Calculated properties

formula	space group	method	result
cobalt chromate	#62	r²SCAN+U shifted to the HSE06 gap	refractive index for 589 nm light polarised parallel to the a-axis 2.62; refractive index along the b axis at 589 nm 2.46; index of refraction for c-polarized light (589 nm) 2.44
Ba2YCoO5	#14	r²SCAN+U shifted to the HSE06 gap	refractive index along the b axis at 589 nm 1.97; refractive index at 18° from [001] at a wavelength of 589 nm 1.99; refractive index n at 13° from [100] (λ = 589 nm) 2.06
C8H8OS	#14	r²SCAN+rVV10 shifted to the HSE06 gap	589 nm index of refraction with vibration direction approximately normal to (100) 1.81; refractive index at 7° from [001] at a wavelength of 589 nm 2.29; refractive index along the b axis at 589 nm 2.52
SrYAuSe3	Cmcm	r²SCAN+rVV10 shifted to the HSE06 gap	refractive index for 589 nm light polarised parallel to the a-axis 3.08; refractive index along the b axis at 589 nm 2.99; index of refraction for c-polarized light (589 nm) 3.09
K2BaPbF8	P2/m	r²SCAN shifted to the HSE06 gap	refractive index at 39° from [001] at a wavelength of 589 nm 1.49; refractive index along the b axis at 589 nm 1.52; refractive index n at 45° from [100] (λ = 589 nm) 1.53
TlNpO2(CO3)	#194	r²SCAN shifted to the HSE06 gap	RI at 589 nm (polarization ⊥ c) 1.80; index of refraction for c-polarized light (589 nm) 1.94
LiYbW2O8	P2/c	r²SCAN shifted to the HSE06 gap	principal refractive index at 589 nm (3° from b) 1.92; 589 nm index of refraction with vibration direction approximately normal to (100) 1.95; refractive index at 4° from [001] at a wavelength of 589 nm 2.01
Li2PbGeO4	#31	r²SCAN shifted to the HSE06 gap	refractive index for 589 nm light polarised parallel to the a-axis 2.05; refractive index along the b axis at 589 nm 2.04; index of refraction for c-polarized light (589 nm) 2.03
Na2AgSnCl8	#2	r²SCAN+rVV10 shifted to the HSE06 gap	refractive index at 37° from [001] at a wavelength of 589 nm 1.74; refractive index at 53° from [001] at a wavelength of 589 nm 1.91; principal refractive index at 589 nm (39° from b) 2.42
tin(II) iodide	#186	r²SCAN+rVV10 shifted to the HSE06 gap	RI at 589 nm (polarization ⊥ c) 2.95; index of refraction for c-polarized light (589 nm) 2.86
Eu3BiV4O16	C222	r²SCAN shifted to the HSE06 gap	refractive index for 589 nm light polarised parallel to the a-axis 2.23; refractive index along the b axis at 589 nm 2.03; index of refraction for c-polarized light (589 nm) 1.99
CaTiSeO6	#163	r²SCAN shifted to the HSE06 gap	RI at 589 nm (polarization ⊥ c) 2.08; index of refraction for c-polarized light (589 nm) 1.90
CuScSnSe3	#63	r²SCAN shifted to the HSE06 gap	refractive index for 589 nm light polarised parallel to the a-axis 4.31; refractive index along the b axis at 589 nm 4.17; index of refraction for c-polarized light (589 nm) 4.36
monoclinic germanium phosphide	#12	r²SCAN+rVV10 shifted to the HSE06 gap	589 nm index of refraction with vibration direction approximately normal to (100) 3.90; refractive index along the b axis at 589 nm 3.89; refractive index at 4° from [001] at a wavelength of 589 nm 4.04
HgP2	#96	r²SCAN shifted to the HSE06 gap	RI at 589 nm (polarization ⊥ c) 4.22; index of refraction for c-polarized light (589 nm) 4.30
C10H12ClN3O3S	Cc	r²SCAN+rVV10 shifted to the HSE06 gap	refractive index n at 5° from [100] (λ = 589 nm) 1.66; refractive index along the b axis at 589 nm 1.78; principal refractive index at 589 nm (axis nearly normal to the ab plane) 1.81
SrCdBiH	#129	r²SCAN shifted to the HSE06 gap with spin–orbit coupling	RI at 589 nm (polarization ⊥ c) 4.13; index of refraction for c-polarized light (589 nm) 4.28
K2ZnTe2	Ibam	r²SCAN+rVV10 shifted to the HSE06 gap	refractive index for 589 nm light polarised parallel to the a-axis 2.27; refractive index along the b axis at 589 nm 2.31; index of refraction for c-polarized light (589 nm) 2.41
C12H16CaCl2N4O4	#15	r²SCAN+rVV10 shifted to the HSE06 gap	refractive index along the b axis at 589 nm 1.57; refractive index n at 43° from [100] (λ = 589 nm) 1.82; refractive index at 15° from [001] at a wavelength of 589 nm 1.84
ZnV2Cl6	C2/m	r²SCAN+U+rVV10 shifted to the HSE06 gap	refractive index n at 30° from [100] (λ = 589 nm) 1.87; principal refractive index at 589 nm (9° from b) 1.95; refractive index at 46° from [001] at a wavelength of 589 nm 1.96
Cu2SnS2	#6	r²SCAN shifted to the HSE06 gap	refractive index n at 42° from [100] (λ = 589 nm) 3.71; refractive index along the b axis at 589 nm 3.75; refractive index at 23° from [001] at a wavelength of 589 nm 3.89
Ca2ScAlS5	#36	r²SCAN shifted to the HSE06 gap	refractive index for 589 nm light polarised parallel to the a-axis 2.45; refractive index along the b axis at 589 nm 2.42; index of refraction for c-polarized light (589 nm) 2.42
MgMo2O2(PO4)2	#2	r²SCAN+U shifted to the HSE06 gap	refractive index at 52° from [001] at a wavelength of 589 nm 2.18; 589 nm index of refraction with vibration direction approximately normal to (100) 1.89; principal refractive index at 589 nm (29° from b) 2.07
Tl3Fe2PaO6	#164	r²SCAN+U shifted to the HSE06 gap	RI at 589 nm (polarization ⊥ c) 2.37; index of refraction for c-polarized light (589 nm) 3.09